Simulation summary

1. In2GaAs2Sb (#44): DFT-r2SCAN frequency of the lowest Γ-point optical mode (negative values denote imaginary frequencies) 55.69 cm-1
2. ScAlO3 (#161): DFT-r2SCAN hole effective mass (harmonic mean over directions) 1.112 m₀
3. MgCoO2 (#156): DFT-PBE (remark: not the ground state) frequency of the lowest Γ-point optical mode (negative values denote imaginary frequencies) 122.4 cm-1
4. HfSiC2 (#156): rev-vdW-DF2 hole effective mass (harmonic mean over directions) 0.501 m₀
5. pyrite-type RuS2: PBE+SOC (remark: doubtful: it includes the strain energy of another functional's geometry) formation energy -0.54 eV per atom [expt.: formation enthalpy -48.1 kcal/mol (298 K)]
6. Sr2ScNbO6 (I4/m), +1.5% uniaxial strain along [100]: WC calculated lowest direct band-gap energy E_dir 2.936 eV
7. Ga2Al2NP3 (#6), +1.5% shear strain between [010] and [001]: PET-OMAD-S (machine-learned potential) energy relative to the unstrained structure 0.659 meV atom⁻¹, shearing stress 0.768 GPa
8. HfZrNbGeO8 (#82): DFT-PBE (remark: doubtful: it includes the strain energy of another functional's geometry) formation energy -2.70 eV per atom
9. AlBNP (#156), on the lattice of GaBNP: r2SCAN+rVV10 density of states N(E) averaged over approximately E_F ± 0.2 eV 0.132 states/eV per atom
10. BaSrHf2O6 (#121): DFT-PBE calculated bandgap energy 4.01 eV
11. Sn2CGe (#115), at 6 GPa: DFT-PBEsol density of states N(E) averaged over approximately E_F ± 0.2 eV 0.160 states/eV per atom, average electron speed at the Fermi level 3.996 10⁵ m/s
12. Al2Cu (#164): DFT-PBE density of states N(E) averaged over approximately E_F ± 0.2 eV 0.226 states/eV per atom, average electron speed at the Fermi level 10.52 10⁵ m/s
13. LiCa3MgB3N6 (R-3m), +2.4% biaxial strain in the (0001) plane: DFT-r2SCAN volume per atom 12.4 Å^3/atom
14. SnZn2O3 (#44): DFT-PBE density ρ 5.681 g/cm^3, mean nearest-neighbor separation 2.059 angstrom, unit-cell edge length a 3.358 angstrom, b lattice parameter 10.62 angstrom, unit-cell edge length c 4.875 angstrom, average of the 4 shortest interatomic distances from the Sn site 2.343 angstrom
15. NaSnIBr2 (#123): PET-MAD-S 1.6 (machine-learned potential) formation energy -1.02 eV per atom
16. FeCu (#123): EAM (force field) (remark: doubtful: it relaxed to a cell whose proportions differ from the given one's by over 8%) volume per atom 11.9 Å^3/atom